Simulation summary

Within CCSD(T)//ωB97X-D3(BJ), the gas-phase dissociative electron attachment e⁻ + EtCOMe → CH3CH2CO + CH3⁻ (parent molecule: 2-butanone) (remark: not checked against measurements) is found to have a thermochemical threshold energy at 0 K of 3.51 eV. Within r2SCAN-D4//ωB97X-D3(BJ), the gas-phase dissociative electron attachment e⁻ + Mg(allyl)2 → Mg(allyl) + allyl⁻ (remark: not checked against measurements) is found to have a thermochemical threshold energy at 0 K of 1.67 eV. Within B2GP-PLYP-D3(BJ)//ωB97X-D3(BJ), the gas-phase dissociative electron attachment e⁻ + MoEtCl3 → MoCl3⁻ + C2H5 (remark: not checked against measurements) is found to have a thermochemical threshold energy at 0 K of -0.11 eV. the electron-impact fragmentation of RuHF3 gas into the cation RuF3⁺ and the atomic anion H⁻ was studied in PBE0-D3(BJ)//ωB97X-D3(BJ) (remark: not checked against measurements; a ground state's spin is unsure), where its thermochemical threshold energy at 0 K equals 12.16 eV. dissociative attachment (e + Pt(O2CH) → O2CH⁻ + Pt, gas phase) was studied in PBE0-D3(BJ)//ωB97X-D3(BJ) (remark: not checked against measurements; a ground state's spin is unsure), where its thermochemical threshold energy at 0 K equals -0.42 eV. the electron-impact fragmentation of RhH(PF3)4 gas into the cation Rh(PF3)4⁺ and the atomic anion H⁻ was studied in ωB97M-V//ωB97X-D3(BJ) (remark: not checked against measurements), where its thermochemical threshold energy at 0 K equals 9.31 eV. the gas-phase dissociative ionization e⁻ + SnEt2Cl2 → SnEt2Cl + Cl⁺ + 2 e⁻ was studied in r2SCAN-D4//ωB97X-D3(BJ) (remark: not checked against measurements), where its thermochemical threshold energy at 0 K equals 17.03 eV. the gas-phase dissociative electron attachment e⁻ + Bi(OH)3 → Bi(OH)2⁻ + OH was studied in PBE0-D3(BJ)//ωB97X-D3(BJ) (remark: not checked against measurements), where its thermochemical threshold energy at 0 K equals 2.00 eV. Within ωB97M-V//ωB97X-D3(BJ), the gas-phase dissociative ionization e⁻ + Ta(CH2Ph)Cl4 → TaCl4⁺ + CH2Ph + 2 e⁻ (remark: not checked against measurements) is found to have a thermochemical threshold energy at 0 K of 9.24 eV. the gas-phase dissociative electron attachment e⁻ + RhMeCl → RhCl⁻ + CH3 was studied in CCSD(T)//ωB97X-D3(BJ) (remark: not checked against measurements), where its thermochemical threshold energy at 0 K equals 0.63 eV. NH2⁻ formation from SeBr(NH2) by gas-phase DEA with loss of neutral SeBr was studied in B2GP-PLYP-D3(BJ)//ωB97X-D3(BJ) (remark: not checked against measurements), where its thermochemical threshold energy at 0 K equals 1.83 eV. the gas-phase dissociative ionization e⁻ + IrCl(CO)2 → IrCl(CO) + CO⁺ + 2 e⁻ was studied in B2GP-PLYP-D3(BJ)//ωB97X-D3(BJ) (remark: not checked against measurements; includes a large, rough spin-orbit shift), where its thermochemical threshold energy at 0 K equals 16.84 eV. Within CCSD(T)//ωB97X-D3(BJ), dissociative electron attachment to gas-phase SiH2Br2 yielding Br⁻ and SiH2Br (remark: not checked against measurements) is found to have a thermochemical threshold energy at 0 K of 0.64 eV. Within ωB97M-V//ωB97X-D3(BJ), dissociative attachment (e + Sb(SH) → SH⁻ + Sb, gas phase) (remark: not checked against measurements) is found to have a thermochemical threshold energy at 0 K of 0.12 eV. Within ωB97M-V//ωB97X-D3(BJ), the gas-phase dissociative ionization e⁻ + dmbd → CH3CCH2⁺ + CH3CCH2 + 2 e⁻ (parent molecule: 2,3-dimethyl-1,3-butadiene) is found to have a thermochemical threshold energy at 0 K of 11.95 eV. Within PBE0-D3(BJ)//ωB97X-D3(BJ), the gas-phase dissociative electron attachment e⁻ + Ti(OMe) → Ti + OCH3⁻ (remark: not checked against measurements; a ground state's spin is unsure) is found to have a thermochemical threshold energy at 0 K of 2.75 eV.